With r²SCAN, we obtain for a (0001)-oriented AlB2-type B₂Yb surface (terminated by a half layer of Yb over 2 B) an E_surf of 2.48 J/m^2.

With r²SCAN, we obtain for a (010)-oriented orthorhombic AsBiCa₂O₆ surface in Cmc2₁ (terminated by 2 O over OAs) an E_surf of 0.64 J/m^2.

With r²SCAN, we obtain for a (001)-oriented tetragonal GeTeZr surface in P4/nmm (terminated by Te over Zr) an E_surf of 0.07 J/m^2.

Calculations on a (021)-oriented orthorhombic As₃EuNi₅ surface in Cmcm (terminated by a half layer of Ni over Eu) with r²SCAN yield an E_surf of 1.37 J/m^2.

Calculations on a (011̄2)-oriented rhombohedral C₃N₆Y₂ surface in R3̄c (terminated by N over C) with r²SCAN yield an E_surf of 0.54 J/m^2.

With r²SCAN+rVV10, we obtain for a (001)-oriented orthorhombic Br₃Sm surface in Cmcm (terminated by Br over SmBr) an E_surf of 0.24 J/m^2.

Calculations on the (01-12) surface of Sc6Mg3O in R-3m (ending in 2 Mg over Sc) with r²SCAN yield an E_surf of 1.03 J/m^2.

Calculations on the (110) surface of CdRh2O4 in Fd-3m (ending in half a plane of Rh over O) with r²SCAN yield an E_surf of 1.96 J/m^2.

With r²SCAN, we obtain for a (010)-oriented orthorhombic Bi₂FeO₈Sb surface in Cmmm (terminated by 2 O over Bi₂FeSbO₄) an E_surf of 0.44 J/m^2.

Calculations on a (145̄0)-oriented rhombohedral BiLa₆O₁₂ surface in R3̄ (terminated by 2 O over La₆BiO₈) with r²SCAN yield an E_surf of 0.88 J/m^2.

With r²SCAN+rVV10, we obtain for a (111)-oriented tetragonal LaTe₂ surface in P4/nmm (terminated by La over Te) an E_surf of 0.54 J/m^2.

With r²SCAN, we obtain for a (100)-oriented monoclinic GaPdY₂ surface in P2₁/m (terminated by Pd over Y) an E_surf of 1.30 J/m^2.

With r²SCAN, we obtain for a (101̄2)-oriented hexagonal BaGeZn surface in P6₃/mmc (terminated by ZnGe over 2 Ba) an E_surf of 0.70 J/m^2.

Calculations on a (112̄0)-oriented rhombohedral Ce(HCO₂)₃ surface in R3m (terminated by O over H, C and O) with r²SCAN+U yield an E_surf of 0.26 J/m^2.

Calculations on a (101)-oriented tetragonal Cl₄Pa surface in I4₁/amd (terminated by Cl over Cl and 2 Cl) with r²SCAN+rVV10 yield an E_surf of 0.24 J/m^2.

Calculations on the (010) surface of TaO2 in Pbca (ending in O over Ta) with r²SCAN yield an E_surf of 1.82 J/m^2.

Calculations on a (001)-oriented orthorhombic AgBa₂Si₃ surface in Fddd (terminated by a half layer of Ba over AgSi₃) with r²SCAN yield an E_surf of 0.89 J/m^2.

With r²SCAN+rVV10, we obtain for a (0001)-oriented 1T-Se₂V surface in P3̄m1 (terminated by Se over V) an E_surf of 0.19 J/m^2.

Calculations on a (103)-oriented orthorhombic C₂HfNb₂ surface in Immm (terminated by Nb over HfC₂) with r²SCAN yield an E_surf of 2.19 J/m^2.

With r²SCAN, we obtain for the (101) surface of Ag6SiO4(SO4) in I41/amd (ending in half a plane of Ag2O2 over 2 O) an E_surf of 0.49 J/m^2.

Calculations on a (100)-oriented Co₁₆Nb₆Si₇ G phase surface (terminated by a half layer of Si over Nb) with r²SCAN yield an E_surf of 2.97 J/m^2.

Calculations on a (010)-oriented orthorhombic Ni₃Sb surface in Pmmn (terminated by a half layer of NiSb over 2 Ni) with r²SCAN yield an E_surf of 1.56 J/m^2.

With r²SCAN, we obtain for a (010)-oriented orthorhombic OPbZr₃ surface in Cmcm (terminated by a half layer of Pb over 2 Zr) an E_surf of 1.44 J/m^2.

With r²SCAN, we obtain for a (110)-oriented L21 AlNi₂V surface (terminated by AlNi2V over AlNi2V) an E_surf of 2.11 J/m^2.

With r²SCAN, we obtain for a (112̄0)-oriented rhombohedral Ba₄O₆Rh surface in R3̄c (terminated by 2 Ba over 2 O) an E_surf of 0.68 J/m^2.

With r²SCAN, we obtain for a (0001)-oriented hexagonal BaNi₉P₅ surface in P6₃/mmc (terminated by a half layer of Ba over P) an E_surf of 1.44 J/m^2.

Calculations on a (110)-oriented CuAl2-type NiZr₂ surface (terminated by a half layer of Zr over Zr) with r²SCAN yield an E_surf of 1.98 J/m^2.

With r²SCAN, we obtain for a (310)-oriented orthorhombic O₄SnZn₂ surface in Cmmm (terminated by a half layer of O over Zn, a half layer of O and Sn) an E_surf of 1.00 J/m^2.

With r²SCAN, we obtain for a (105)-oriented tetragonal BaO₂ surface in I4/mmm (terminated by a half layer of BaO₂ over BaO₂) an E_surf of 0.60 J/m^2.

Calculations on a (101)-oriented tetragonal Si₄W₃ surface in I4/mmm (terminated by Si over W, Si, W, Si and W) with r²SCAN yield an E_surf of 2.84 J/m^2.

With r²SCAN, we obtain for a (011)-oriented orthorhombic AuKO₂ surface in Pmmm (terminated by O over KAu) an E_surf of 0.31 J/m^2.

Calculations on a (110)-oriented monoclinic Pd₉Te₄ surface in P2₁/c (terminated by 3 Pd over Pd) with r²SCAN yield an E_surf of 0.72 J/m^2.